amorphous InGaZnO4 of low density (5.24 g/cm³), O atom (neighbours Ga at 1.80 Å (which has 3 O), Zn at 1.90 Å (4 O), In at 2.12 Å (5 O); 2.81 Å from the defect) at an O vacancy holding one H (charge +1; as H on metal; the missing O was bonded to 2 Ga and 1 Zn; nearest metals Ga at 1.8 Å, Ga at 1.9 Å, Zn at 2.6 Å, Zn at 3.0 Å and Zn at 3.2 Å)
functional: HSE06 ΔSCF on r²SCAN geometries
remark: not checked against measurements; a learned potential made the glass; without the cell's charged background, about 0.2 eV higher per unit of positive charge
O 1s core-level shift (CLS) from the mean O binding energy in the pristine film: 0.20 eV

low-cristobalite SiO$_2$ (101) facet terminated by single silanols at 4.9/nm², O atom (in a molecule with no bond to the surface; bonded to C and Si; accepting an H bond from O) of intact adsorbed SiMe3(OMe), adsorbed at an areal density of 0.61/nm²
functional: PBEsol ΔSCF on r²SCAN+rVV10 geometries
remark: not checked against measurements
core-level O 1s binding-energy shift (relative to O bonded to C and Si in gaseous SiMe3(OMe)): 0.42 eV